transition-state theory on r²SCAN+rVV10 gives tricarbonyl(cycloheptatriene)molybdenum adsorbed on a full inhibitor layer of butanal (bound by butanal → C4H7O* + ½ H2; 4.0 per nm²) on W(110) (clean surface) (surface cell area 1.48 nm², p = 10 Pa) (remark: not checked against measurements; with estimated vibrations) a log10 of the equilibrium fractional coverage by the intact molecule at 250 °C, ignoring reactions of -9.4.